Calculated properties

Task: estimate the MS2 result for the (001) surface of SnGeO4 (I41/a) (10.7 Å film) (remark: doubtful: it includes the strain energy of another functional's geometry).
Answer: surface energy γ 0.79 J/m²

Task: estimate the PBE+rVV10L result for the anti-rutile dititanium nitride(100) surface (19.8 Å slab) (remark: doubtful: it includes the strain energy of another functional's geometry).
Answer: surface energy γ 3.10 J/m²

Q: What does r2SCAN give for the (010) surface of AlGa2B3N6 (Cm) (8.6 Å film) (remark: doubtful: the cells may differ in a second way, such as a distortion that only some of them made, so their differences needn't come from the stated change)?
A: The surface energy γ is 0.07 J/m².

Q: What does PBE give for the (11-20) surface of CaGe2 (P-3m1) (10.1 Å film)?
A: The surface energy γ is 0.66 J/m².